Formula & Symmetry & System & Method & Remark & Result \\
\hline
AgCu3O2 & R-3m, rhombohedral & - & SevenNet-0 (machine-learned potential) & without LO-TO splitting & highest zone-center phonon frequency 578 cm⁻¹ \\
AuCuAl4 & Cccm, orthorhombic & +1.2% uniaxial strain along [100] & MACE-MPA-0 (machine-learned potential) & - & energy relative to the unstrained cell 0.904 meV/atom; uniaxial stress, positive in tension 1.442 GPa \\